| Crystal | System | Theory | Remark | Saddle-point energy relative to the isolated reactants [eV] | ΔE‡ (from the adsorbed state) [eV] | Inhibitor-induced shift in transition-state energy (inhibited minus uninhibited surface, each at its best site) [eV] | ΔE, separated reactants → adsorbed products [eV] |
|---|---|---|---|---|---|---|---|
| Pt(111) (clean surface) | reaction Ru(tmm)(CO)3 → C7H5O3Ru* + H* (by C-H scission; Ru(tmm)(CO)3 = tricarbonyl(trimethylenemethane)ruthenium) at a full inhibitor layer of 3-hexyne (bound by hexyne → C6H9* + ½ H2; 3.0 per nm²), less one molecule per cell,, 1.67 nm² supercell | rev-vdW-DF2//r2SCAN+rVV10 | not checked against measurements | 0.36 | 0.45 | 2.69 | 0.07 |